Simulation summary

compound; space group; case; functional; remark; isotropic ²⁷Al hyperfine coupling a [MHz]; axial ²⁷Al hyperfine coupling b (A∥ = a + 2b) [MHz]
alpha-Al2O3; R-3c; Ir on Al's site, charge -3, spin 1/2, about C1 symmetry, nucleus: Al with 3 O at 1.79 to 1.81 Å, 2.34 Å from the atom with the most spin; hybrid DFT (HSE06); "this charge is never the stable one; the isotropic part lacks core polarization"; -12.3; 0.48